r2SCAN, for one domain at 0 K run on Rb3Nb(O2)4 in I-42m finished: size of the longitudinal piezoelectric coefficient d along c = 0.0 pC/N
r2SCAN, for one domain at 0 K run on alpha-cristobalite gallium orthophosphate finished: size of the longitudinal piezoelectric coefficient d along c = 0.0 pC/N